Simulation summary

Within HSE06 on r2SCAN geometries, an O atom (neighbours In at 2.08 Å (which has 5 O), In at 2.14 Å (5 O), In at 2.20 Å (6 O); 2.54 Å from the defect) at interstitial H (charge -1; as H on metal; nearest metals In at 1.9 Å, In at 1.9 Å, In at 2.4 Å, Zn at 2.7 Å and In at 3.0 Å) in amorphous In-Ga-Zn oxide (In:Ga:Zn = 10:1:1) (remark: such values missed their lab check; a learned potential made the glass; usually not the lowest form at this charge) is found to have a quadrupole coupling C_Q of ¹⁷O of 5.41 MHz and a field-gradient asymmetry η of 0.08. Within HSE06 on r2SCAN geometries, an O atom (bonded to 2 In and 1 Zn at 2.01 to 2.11 Å) in low-density a-InGaZnO4 (ρ = 5.53 g/cm³) (defect-free, quenched sample 8) (remark: such values missed their lab check; a learned potential made the glass) is found to have a quadrupole coupling C_Q of ¹⁷O of 5.33 MHz. An O atom (bonded to 4 In at 2.16 to 2.37 Å) in In-Ga-Zn oxide (amorphous, 3:1:1 metal atomic ratio) (defect-free, quenched sample 4) was studied in HSE06 on r2SCAN geometries (remark: such values missed their lab check; a learned potential made the glass), where its quadrupole coupling C_Q of ¹⁷O equals 2.58 MHz. An O atom (bonded to 2 In and 2 Zn; 3.11 Å from the defect) at interstitial H (charge +1; as a hydroxyl; nearest metals Zn at 2.4 Å, Zn at 2.5 Å, In at 2.6 Å, Ga at 2.6 Å and In at 2.7 Å) in In-Ga-Zn oxide (amorphous, 1:3:2 metal atomic ratio) was studied in DFT-r2SCAN (remark: such values missed their lab check; a learned potential made the glass), where its quadrupole coupling C_Q of ¹⁷O equals 1.80 MHz and its field-gradient asymmetry η equals 0.78. Within DFT-r2SCAN, an O atom (bonded to 2 In and 2 Zn; 2.83 Å from the defect) at an O vacancy holding one H (charge -1; as H on metal; the missing O was bonded to 1 In, 1 Ga and 2 Zn; nearest metals In at 1.9 Å, Ga at 1.9 Å, Zn at 2.4 Å, Zn at 2.4 Å and Zn at 3.4 Å) in amorphous In-Ga-Zn oxide (In:Ga:Zn = 2:1:3) (remark: such values missed their lab check; a learned potential made the glass; it may ionize in a larger cell; metals trap two of the electrons, and in HSE06 such forms are almost never as stable as charge +1) is found to have a quadrupole coupling C_Q of ¹⁷O of 4.61 MHz and a field-gradient asymmetry η of 0.52. An O atom (bonded to 3 In and 1 Zn; 3.50 Å from the defect) at interstitial H (charge -1; as H on metal; nearest metals Zn at 1.7 Å, In at 2.0 Å, Ga at 2.9 Å, Zn at 2.9 Å and Zn at 3.2 Å) in In-Ga-Zn oxide (amorphous, 3:1:2 metal atomic ratio) was studied in LAK on r2SCAN geometries (remark: such values missed their lab check; a learned potential made the glass; usually not the lowest form at this charge; the sign means little, as η is near 1), where its quadrupole coupling C_Q of ¹⁷O equals 1.63 MHz. Within HSE06 on r2SCAN geometries, an O atom (bonded to 1 In, 1 Ga and 1 Zn; to 1 In, 1 Ga and 2 Zn without the defect; 1.77 Å from the defect) at interstitial H (charge +1; as a hydroxyl; nearest metals Ga at 2.4 Å, Zn at 2.5 Å, Zn at 2.6 Å, Zn at 2.8 Å and Ga at 2.9 Å) in In-Ga-Zn oxide (amorphous, 1:1:2 metal atomic ratio) (remark: such values missed their lab check; a learned potential made the glass) is found to have a quadrupole coupling C_Q of ¹⁷O of 3.27 MHz. An O atom (bonded to 1 In and 2 Zn at 1.90 to 1.98 Å) in amorphous In-Ga-Zn oxide (In:Ga:Zn = 4:2:3) (defect-free, quenched sample 2) was studied in LAK on r2SCAN geometries (remark: such values missed their lab check; a learned potential made the glass), where its quadrupole coupling C_Q of ¹⁷O equals 4.44 MHz.